## tetragonal Cr$_{7}$Sn (space group I4/mmm)
r²SCAN results
remark: doubtful; without LO-TO splitting
highest-frequency Γ mode without LO–TO splitting: 271 cm^-1